DFT results

baddeleyite-type HfO₂, N-Nb pair (N_O–Nb_Hf) | r2SCAN meta-GGA | E_b (> 0 is attractive) for (N_O–Nb_Hf)[5+] formed from N_O[4+] + Nb_Hf[+]: -0.80 eV | E_b (> 0 is attractive) for (N_O–Nb_Hf)[3+] formed from N_O[2+] + Nb_Hf[+]: -0.39 eV | E_b (> 0 is attractive) for (N_O–Nb_Hf)[0] formed from N_O[−] + Nb_Hf[+]: 0.70 eV | E_b (> 0 is attractive) for (N_O–Nb_Hf)[−] formed from N_O[−] + Nb_Hf[0]: 0.16 eV | E_b (> 0 is attractive) for (N_O–Nb_Hf)[2−] formed from N_O[−] + Nb_Hf[−]: -0.21 eV